[LAK on r2SCAN geometries] amorphous InGaZnO4 of low density (4.75 g/cm³), O atom (bonded to 2 In and 2 Zn; 3.22 Å from the defect) at an O vacancy holding one H (charge +1; as H on metal; the missing O was bonded to 2 In and 1 Zn; nearest metals In at 1.7 Å, In at 2.4 Å, Ga at 3.1 Å, Zn at 3.3 Å and In at 3.6 Å) (remark: such values missed their lab check; a learned potential made the glass): C_Q(¹⁷O) = 2.62 MHz